First-principles data

formula & symmetry & system & method & remark & ¹⁷O principal hyperfine coupling constant (smallest in magnitude) [MHz] & intermediate-magnitude principal value of the ¹⁷O hyperfine tensor [MHz] & ¹⁷O HFC principal value A$_{ii}$ (greatest in magnitude) [MHz] & core contribution to the ¹⁷O Fermi contact term [MHz] \\
\hline
α-aluminium oxide & - & Hf$_{\mathrm{Al}}$–Hf$_{\mathrm{Al}}$ center, charge -1, spin 1/2, about Ci symmetry, nucleus: O with 3 Al at 1.83 to 1.97 Å and 1 Hf at 2.07 Å, 2.07 Å from the atom with the most spin, mean of 2 alike & HSE & - & 1.72 & 1.92 & -7.50 & 1.69 \\
monoclinic hafnium dioxide & - & Zr$_{\mathrm{Hf}}$–Si$_{\mathrm{Hf}}$ center, charge +1, spin 1/2, about C1 symmetry, nucleus: O with 1 Si at 1.78 Å, 1 Hf at 2.39 Å and 1 Zr at 2.52 Å, 2.18 Å from the atom with the most spin & HSE & - & 11.7 & 12.0 & -209 & 63.3 \\
cubic indium sesquioxide & - & Pd$_{\mathrm{In}}$, charge 0, spin 1/2, on the In site with 6 O at a mean 2.18 Å, about Ci symmetry, nucleus: O with 1 Pd at 2.06 Å and 3 In at 2.18 to 2.24 Å, 2.06 Å from the atom with the most spin, mean of 2 alike & HSE & - & -10.1 & -10.2 & -19.1 & 1.70 \\
hafnium zirconate & Pc, #7 & Ag$_{\mathrm{Hf}}$, polar orthorhombic phase, Hf and Zr in alternate (001) planes, charge 0, spin 1/2, about C1 symmetry, nucleus: O with 1 Ag at 2.06 Å, 2 Zr at 2.15 to 2.31 Å and 1 Hf at 2.19 Å, 2.64 Å from the atom with the most spin & HSE & - & -1.37 & -1.65 & -10.5 & 2.30 \\
α-quartz silicon dioxide & - & Zr$_{\mathrm{Si}}$–Ge$_{\mathrm{Si}}$ center, charge -1, spin 1/2, about C1 symmetry, nucleus: O with 1 Ge at 1.80 Å and 1 Zr at 1.92 Å, 1.8 Å from the atom with the most spin & HSE & a lower, rearranged state exists & -6.54 & -6.76 & -19.5 & 2.85 \\
baddeleyite (zirconium oxide) & - & Ga$_{\mathrm{Zr}}$–Al$_{\mathrm{Zr}}$ center, charge -1, spin 1/2, about C1 symmetry, nucleus: O with 1 Al at 1.95 Å and 2 Zr at 2.04 to 2.05 Å, 2.38 Å from the atom with the most spin & HSE & this charge is never the stable one & -6.98 & -7.31 & -63.3 & 15.6 \\
wurtzite zinc(II) oxide & P6$_{3}$mc, #186 & v$_{\mathrm{Zn}}$–Ag$_{\mathrm{Zn}}$ center, charge -2, spin 1/2, about Cs symmetry, nucleus: O with 2 Zn at 1.89 Å and 1 Ag at 1.97 Å, 1.97 Å from the atom with the most spin & HSE & - & 14.5 & 15.2 & -116 & 37.2 \\